Simulation summary

[PBEsol] MgCd4STe4 (I-4m2), at the lattice parameters of MgHg4STe4: bulk modulus K = 41 GPa
[BEEF-vdW] WCo2Ni (P4/mmm): bulk modulus K = 257 GPa
[PBEsol] Hg2Be3S4Se (I-4m2): bulk modulus K = 77 GPa
[PET-OMat-S (machine-learned potential)] TiScO3 (Pm-3m): bulk modulus K = 192 GPa